DFT results

substitutional N on an O site with added H near the amorphous Al2O3/amorphous InGaZnO4 interface, distance from interface 2 into the amorphous InGaZnO4: 0.6 Å; HSE06 (remark: one site in one model; includes a wider rearrangement of the stack; an unsure charge correction; its depth differs with its charge; the passivant doesn't stay bonded at the defect; not checked against measurements); E_b(H) at constant q = +5 (vs. free H atom, E_b > 0 means bound) 3.12 eV; E_b(H) at constant q = +4 (vs. free H atom, E_b > 0 means bound) 3.49 eV; hydrogen binding energy (positive when bound, relative to the free atom) for E_F at the top of the valence band of amorphous InGaZnO4 5.10 eV; binding energy with respect to atomic H (positive = exothermic binding) at E_F = E_V + E_g/2 of amorphous InGaZnO4 3.79 eV
O vacancy with added H near the interface of SiO2 on the polar faces of 4H-SiC, 3.1 Å inside the amorphous SiO2 layer from interface 1, which it forms with the Si face ((0001)) of 4H-SiC; HISS (remark: one site in one model; not checked against measurements); E_b(H) at constant q = +1 (vs. free H atom, E_b > 0 means bound) 4.27 eV; E_b(H) at constant q = 0 (vs. free H atom, E_b > 0 means bound) 1.86 eV; energy gain on capture of a neutral H atom from vacuum (Fermi level at the centre of the 4H-SiC gap, positive if exothermic) 2.95 eV
near-interface V_O–H defect in the m-HfO2(001)/a-SiO2 stack, 0.8 Å inside the m-HfO2 layer, measured from interface 2; r2SCAN (remark: one site in one model; the defect moves or rebonds away from this site; the passivant doesn't stay bonded at the defect; includes a wider rearrangement of the stack; not checked against measurements); E_b(H) at constant q = +2 (vs. free H atom, E_b > 0 means bound) 1.38 eV
C on Ga's site with added H near the interface of Al2O3 on GaN(0001), 3.3 Å deep in GaN, interface 1, Ga-face (0001) GaN/Al2O3; r2SCAN (remark: one site in one model; not checked against measurements); E_b(H) at constant q = 0 (vs. free H atom, E_b > 0 means bound) 3.52 eV; E_bind(H) (isolated-atom reference, exothermic positive, E_F = E_CBM of GaN) 3.41 eV
N on Si's site with added H near the interface of nitrided SiO2 on Si(001), 4.2 Å on the silicon side of interface no. 1; HISS (remark: one site in one model; not checked against measurements); E_b(H) at constant q = 0 (vs. free H atom, E_b > 0 means bound) 3.26 eV; binding energy referenced to a single H atom in vacuum (p-type limit with E_F at the Si VBM, positive for exothermic binding) 3.21 eV; H detachment energy to a free atom (electron chemical potential at Si midgap, positive if bound) 3.26 eV; binding energy relative to an isolated H atom with the Fermi level at the Si conduction band minimum (positive = bound) 3.10 eV
C on O's site with added H near the interface of amorphous Al2O3 on β-Ga2O3(-201), 0.8 Å into the β-Ga2O3 from interface 1; HSE06 (remark: one site in one model; the defect moves or rebonds away from this site; the passivant doesn't stay bonded at the defect; an unsure charge correction; not checked against measurements); E_b(H) at constant q = +6 (vs. free H atom, E_b > 0 means bound) 1.32 eV; binding energy (positive if bound) relative to a free H atom (Fermi level at the VBM of β-Ga2O3) 5.15 eV; binding energy (positive if bound) relative to a free H atom (Fermi level at mid-gap of β-Ga2O3) 3.05 eV
substitutional C on an O site with added H near the amorphous SiO2/amorphous InGaZnO4 interface, distance from interface 1 into the amorphous InGaZnO4: 1.7 Å; HSE06 (remark: one site in one model; includes a wider rearrangement of the stack; not checked against measurements); E_b(H) at constant q = +2 (vs. free H atom, E_b > 0 means bound) 1.88 eV; E_b(H) at constant q = +1 (vs. free H atom, E_b > 0 means bound) 2.87 eV
an O vacancy with added H near the interface of amorphous HfO2 on amorphous Al2O3, 0.9 Å into the amorphous Al2O3 from interface 1; r2SCAN (remark: one site in one model; a lower structure may be missing; the passivant doesn't stay bonded at the defect; includes a wider rearrangement of the stack; its depth differs with its charge; not checked against measurements); E_b(H) at constant q = +2 (vs. free H atom, E_b > 0 means bound) 1.06 eV
V_O–H complex near the a-La2O3/a-SiO2 interface, distance from interface 1 into the amorphous SiO2: 6.0 Å; HISS (remark: one site in one model; includes a wider rearrangement of the stack; not checked against measurements); E_b(H) at constant q = +1 (vs. free H atom, E_b > 0 means bound) 4.31 eV; E_b(H) at constant q = -1 (vs. free H atom, E_b > 0 means bound) 4.44 eV; binding energy with respect to atomic H (positive = exothermic binding) at E_F = E_V + E_g/2 of amorphous La2O3 1.98 eV; detachment energy of hydrogen as a free atom when the Fermi level lies at the conduction band edge of amorphous La2O3 2.88 eV
substitutional Zn on an In site with added H near the amorphous HfO2/amorphous In2O3 interface, distance from interface 1 into the amorphous In2O3: 3.1 Å; HSE06 (remark: one site in one model; includes a wider rearrangement of the stack; its depth differs with its charge; not checked against measurements); E_b(H) at constant q = 0 (vs. free H atom, E_b > 0 means bound) 5.54 eV
V_O–H complex near the a-ZrO2/a-Al2O3 interface, distance from interface 1 into the amorphous ZrO2: 5.4 Å; HSE06 (remark: one site in one model; a lower structure may be missing; the passivant doesn't stay bonded at the defect; not checked against measurements); E_b(H) at constant q = +2 (vs. free H atom, E_b > 0 means bound) 1.34 eV
F on N's site with added H near the interface of Si3N4 on the polar faces of GaN, 1.2 Å deep in GaN, interface 1, Ga-face (0001) GaN/Si3N4; HSE06 (remark: one site in one model; not checked against measurements); E_b(H) at constant q = +1 (vs. free H atom, E_b > 0 means bound) 2.70 eV; E_bind(H) (isolated-atom reference, exothermic positive, E_F = E_CBM of GaN) 1.80 eV
Si vacancy with added H near the interface of pseudomorphic Si0.75Ge0.25 on Si(001), 3.4 Å on the silicon side of interface no. 1; HISS (remark: one site in one model; not checked against measurements); E_b(H) at constant q = +1 (vs. free H atom, E_b > 0 means bound) 3.17 eV; E_b(H) at constant q = -1 (vs. free H atom, E_b > 0 means bound) 3.13 eV; E_b(H) at constant q = -2 (vs. free H atom, E_b > 0 means bound) 2.93 eV; energy cost of removing the bound H as a free atom with the Fermi energy at the valence band edge E_v of Si0.75Ge0.25 3.18 eV; E_bind(H) (isolated-atom reference, exothermic positive, E_F = E_CBM of Si0.75Ge0.25) 2.93 eV
an O dangling bond (backed by two Al) with added H near the interface of amorphous Al2O3 on monolayer MoS2, 1.3 Å into the amorphous Al2O3 from interface 1; HISS (remark: one site in one model; the defect moves or rebonds away from this site; includes a wider rearrangement of the stack; its depth differs with its charge; a lower structure may be missing; not checked against measurements); energy to remove the bound H as a free atom, with E_F at the VBM of monolayer MoS2 4.20 eV